First-principles data

DFT-r2SCAN run on La₃Cu₃Sb₄ (I4̄3d) finished: ρ = 7.52 g cm⁻³, formation energy with respect to competing phases = -5 meV per atom, E_coh = 4.32 eV per atom
DFT-r2SCAN run on BaCu₃ (R3̄m) finished: ρ = 6.38 g cm⁻³, formation energy with respect to competing phases = -5 meV per atom, E_coh = 3.46 eV per atom, N(EF) = 0.41 per eV per atom